Compound & Method & Remark & Result & experiment \\
\hline
Al(111) (Fm-3m) on GaF3(0001) (R-3c) & r²SCAN+rVV10 with HSE06 band edges & this method failed a lab check: a barrier's change between two metals on one substrate & Schottky barrier height for electrons 1.53 eV; Schottky barrier height for holes 6.23 eV & - \\
RuO2(110)/phosphorene monolayer junction & r²SCAN+rVV10 with HSE06 band edges & the sheet didn't stay whole; this method failed a lab check: a barrier's change between two contacts, against spectra & Schottky barrier height for electrons 0.341 eV; Schottky barrier height for holes 1.18 eV & - \\
Ir(111)–NaTaO3(120) interface & r²SCAN+rVV10 with HSE06 band edges & - & Schottky barrier height for electrons 1.31 eV & - \\
MoTe2(001) (P21/m) on AlN(11-20) (P63mc), coincidence cell 3 & r²SCAN+rVV10 with HSE06 band edges & this method failed a lab check: a barrier's change between two metals on one substrate & Schottky barrier height for electrons 3.62 eV; Schottky barrier height for holes 2.02 eV & - \\
In(101)/MoTe2 monolayer junction & r²SCAN+rVV10 with HSE06 band edges & this method failed a lab check: a barrier's change between two contacts, against spectra & Schottky barrier height for electrons 0.373 eV; Schottky barrier height for holes 1.00 eV & - \\
Fm-3m Co2MnSn(100) on R3m ZrCl2(0001) & r²SCAN+rVV10 with HSE06 band edges & this method failed a lab check: a barrier's change between two metals on one substrate & Schottky barrier height for electrons 0.568 eV; Schottky barrier height for holes 0.801 eV & - \\
TiSe2(0001) (P-3m1) on ZrO2(101) (P42/nmc) & r²SCAN+rVV10 with HSE06 band edges & this method failed a lab check: a barrier's change between two metals on one substrate & Schottky barrier height for electrons 3.52 eV; Schottky barrier height for holes 2.17 eV & - \\
I41md NbAs(001) on Fd-3m Ge(111) & r²SCAN+rVV10 with HSE06 band edges & this method failed a lab check: a barrier's change between two metals on one substrate & Schottky barrier height for electrons 0.302 eV; Schottky barrier height for holes 0.369 eV & - \\
P63/mcm Ti5Si3(10-10) on F-43m BeSe(110) & r²SCAN+rVV10 with HSE06 band edges & this method failed a lab check: a barrier's change between two metals on one substrate & Schottky barrier height for electrons 1.09 eV; Schottky barrier height for holes 2.25 eV & - \\
Au(110) (Fm-3m) on BeTe(110) (F-43m) & r²SCAN+rVV10 with HSE06 band edges & this method failed a lab check: a barrier's change between two metals on one substrate & Schottky barrier height for electrons 1.65 eV; Schottky barrier height for holes 0.738 eV & - \\
TiSi(210) (Pnma) on AlGaN2(010) (Pmc21) [wurtzite (10-10)] & r²SCAN+rVV10 with HSE06 band edges & this method failed a lab check: a barrier's change between two metals on one substrate & Schottky barrier height for electrons 1.97 eV; Schottky barrier height for holes 2.42 eV & - \\
Zn on Si(110) & r²SCAN with HSE06 band edges & - & Schottky barrier height for electrons 0.609 eV; Schottky barrier height for holes 0.510 eV & Zn on Si: Schottky barrier for electrons = 0.75 eV ((111) face, n-type, polycrystalline contact, C-V), Schottky barrier for holes = 0.5 eV (p-type) \\
I4/mcm Ta2B(101) on Fm-3m Li2Te(111) & r²SCAN+rVV10 with HSE06 band edges & this method failed a lab check: a barrier's change between two metals on one substrate & Schottky barrier height for electrons 0.577 eV; Schottky barrier height for holes 2.34 eV & - \\
Au on top of In2AsP(001) & r²SCAN with HSE06 band edges & this method failed a lab check: a barrier's change between two contacts on one III–V crystal; this method failed a lab check: a barrier's change between two nitrides or other such compounds on Si or Ge & Schottky barrier height for electrons 0.0593 eV; Schottky barrier height for holes 0.691 eV & - \\
Cr2AlC(0001) (P63/mmc) on CaO(100) (Fm-3m) & r²SCAN+rVV10 with HSE06 band edges & this method failed a lab check: a barrier's change between two metals on one substrate & Schottky barrier height for electrons 1.77 eV; Schottky barrier height for holes 3.54 eV & - \\
Pt(100) (Fm-3m) on ZnAl2Te4(100) (I-4) & r²SCAN+rVV10 with HSE06 band edges & this method failed a lab check: a barrier's change between two metals on one substrate & Schottky barrier height for electrons 1.56 eV; Schottky barrier height for holes 0.640 eV & - \\
CoGa3(001) (P42/mnm) on ZnTe(100) (F-43m) & r²SCAN+rVV10 with HSE06 band edges & this method failed a lab check: a barrier's change between two metals on one substrate & Schottky barrier height for electrons 1.74 eV; Schottky barrier height for holes 0.298 eV & - \\
LaPb3(111) (Pm-3m) on BAs(111)A (F-43m), coincidence cell 2 & r²SCAN+rVV10 with HSE06 band edges & this method failed a lab check: a barrier's change between two metals on one substrate & Schottky barrier height for electrons 1.42 eV; Schottky barrier height for holes 0.336 eV & - \\
FeAl3Si2(001) (Pbcn) on Ba2SnO4(001) (I4/mmm) & r²SCAN+rVV10 with HSE06 band edges & this method failed a lab check: a barrier's change between two metals on one substrate & Schottky barrier height for electrons 0.163 eV; Schottky barrier height for holes 4.26 eV & - \\
BaMoO3(100) (Pm-3m) on KMgF3(100) (Pm-3m) & r²SCAN+rVV10 with HSE06 band edges & this method failed a lab check: a barrier's change between two metals on one substrate & Schottky barrier height for electrons 2.49 eV; Schottky barrier height for holes 7.31 eV & - \\
HgIn(10-14) (R-3m) on SrS(100) (Fm-3m), coincidence cell 2 & r²SCAN+rVV10 with HSE06 band edges & this method failed a lab check: a barrier's change between two metals on one substrate & Schottky barrier height for electrons 1.23 eV; Schottky barrier height for holes 2.19 eV & - \\
IrSi on top of SiGe(110) & r²SCAN with HSE06 band edges & - & Schottky barrier height for electrons 0.784 eV; Schottky barrier height for holes 0.250 eV & - \\
Ag(110) (Fm-3m) on LaCuOS(102) (P4/nmm) & r²SCAN+rVV10 with HSE06 band edges & this method failed a lab check: a barrier's change between two metals on one substrate & Schottky barrier height for electrons 1.63 eV; Schottky barrier height for holes 1.23 eV & - \\
Pt6Si5(001) (P21/m) on TiO2(100) (P42/mnm) & r²SCAN+rVV10 with HSE06 band edges & this method failed a lab check: a barrier's change between two metals on one substrate & Schottky barrier height for electrons 0.469 eV; Schottky barrier height for holes 2.91 eV & - \\